Simulation summary

We ran r2SCAN+rVV10 on Sn<sub>2</sub>Sb<sub>2</sub>Te<sub>5</sub> in P-3m1, #164 and found that its lattice parameter a is 4.366 Å, its length of lattice vector c is 17.64 Å, its crystal density is 6.383 g/cc and its average nearest-neighbour interatomic distance is 3.076 Å.
We ran r2SCAN meta-GGA on La2Br4ICl in Amm2 (at 1 GPa) and found that its lattice parameter a is 9.289 Å, its lattice constant b is 4.277 Å, its length of lattice vector c is 12.66 Å, its crystal density is 5.016 g/cc, its average nearest-neighbour interatomic distance is 3.026 Å and its smallest first-neighbour distance of chlorine is 2.834 Å.
When Pb<sub>2</sub>SnSTe<sub>2</sub> in P3m1, #156 is calculated with r2SCAN meta-GGA, the lattice parameter a is 4.448 Å, the length of lattice vector c is 10.98 Å, the crystal density is 7.241 g/cc, the average nearest-neighbour interatomic distance is 3.059 Å, the smallest first-neighbour distance of lead is 2.938 Å and the maximum first-shell Pb–neighbour separation r<sub>max</sub> is 3.353 Å.
We ran GGA-PBEsol on LaInOSe<sub>2</sub> in P4/nmm, #129 and found that its lattice parameter a is 4.089 Å, its length of lattice vector c is 13.38 Å, its crystal density is 6.350 g/cc and its average nearest-neighbour interatomic distance is 2.483 Å.
We ran r2SCAN meta-GGA on Sc3Pd2Zn in P4/mmm and found that its lattice parameter a is 3.328 Å, its length of lattice vector c is 9.772 Å, its crystal density is 6.337 g/cc and its average nearest-neighbour interatomic distance is 2.857 Å.
When ordered RuGe<sub>0.5</sub>Si<sub>0.5</sub> in Fm-3m, #225 is calculated with r2SCAN meta-GGA, the lattice parameter a is 5.930 Å, the crystal density is 9.646 g/cc and the average nearest-neighbour interatomic distance is 2.568 Å.
When ordered Mg<sub>0.75</sub>Zn<sub>0.25</sub>S in R-3m, #166 is calculated with r2SCAN meta-GGA, the lattice parameter a is 3.657 Å, the length of lattice vector c is 35.78 Å, the crystal density is 3.204 g/cc and the average nearest-neighbour interatomic distance is 2.577 Å.
We ran r2SCAN meta-GGA on CaScSb in P4/nmm, #129 and found that its lattice parameter a is 4.455 Å, its length of lattice vector c is 8.217 Å, its crystal density is 4.211 g/cc and its average nearest-neighbour interatomic distance is 3.115 Å.